{"compound": "KMnCl3", "space_group": "Pm-3m", "system": "-2% biaxial strain in the (111) plane", "method": "HISS", "highest spin moment of any atom [μB]": 4.595, "strain energy E_s [meV per atom]": 3.995, "average of the two in-plane principal stresses (tension taken as positive) [GPa]": -1.277, "measured": "unstrained KMnCl3 (α, Pnma): ordered moment = 4.6 μB (for Mn)"}
{"compound": "Mg3MnO4", "space_group": "Pmmm, orthorhombic", "system": "(010) in-plane biaxial strain of -0.8%", "method": "r²SCAN", "highest spin moment of any atom [μB]": 4.297, "orbital part of the moment on the most strongly magnetic element [μB]": 0.002, "strain energy E_s [meV per atom]": 1.223, "average of the two in-plane principal stresses (tension taken as positive) [GPa]": -2.575}
{"compound": "La4Ni3PtO10", "space_group": "P-1, triclinic", "system": "(001) in-plane biaxial strain of -3%", "method": "r²SCAN", "highest spin moment of any atom [μB]": 1.626, "strain energy E_s [meV per atom]": 19.81, "average of the two in-plane principal stresses (tension taken as positive) [GPa]": -8.032}
{"compound": "MnAgIn2Te4", "space_group": "I-42m, tetragonal", "system": "(001) in-plane biaxial strain of +1.5%", "method": "HSEsol", "highest spin moment of any atom [μB]": 4.404}
{"compound": "W3VSe8", "space_group": "P-6m2, hexagonal", "system": "(10-10) plane strained biaxially by +1.6%, remaining dimensions unchanged", "method": "MS0", "highest spin moment of any atom [μB]": 1.148}
{"compound": "YFe4Cu3O12", "space_group": "Im-3, cubic", "system": "parallel spin alignment", "method": "HSE06", "highest spin moment of any atom [μB]": 1.057}
{"compound": "BaCrF6", "space_group": "Fm-3m, cubic", "method": "HSE12s", "highest spin moment of any atom [μB]": 2.043}
{"compound": "Rb2KHoF6", "space_group": "I4/m", "method": "GGA-PBEsol", "highest spin moment of any atom [μB]": 3.858}
{"compound": "Y2MnB2C2", "space_group": "Ibam, orthorhombic", "method": "GGA-PBE", "highest spin moment of any atom [μB]": 2.600}
{"compound": "CrNiF6", "space_group": "R-3, rhombohedral", "method": "r²SCAN", "highest spin moment of any atom [μB]": 1.824}
{"compound": "Ti3FeO6", "space_group": "Cmc21, orthorhombic", "method": "LAK", "remark": "doubtful", "highest spin moment of any atom [μB]": 3.394}
{"compound": "RaCrS2", "space_group": "P4/nmm", "system": "spins alternating (110) planes", "method": "v2-sregTM", "highest spin moment of any atom [μB]": 3.358}